Q: What does r2SCAN on HSE06 geometries give for Mg on the Ge site in alpha-quartz germanium dioxide (charge +2, spin 2, about C1 symmetry, nucleus: Ge with 4 O at 1.74 to 1.80 Å, 1.8 Å from the atom with the most spin) (remark: a lower, rearranged state exists; the ground state is unsure)?
A: The ⁷³Ge NQCC (eQV_zz/h) is -15.6 MHz and the Voronoi spin population of the atom is -0.010 electrons.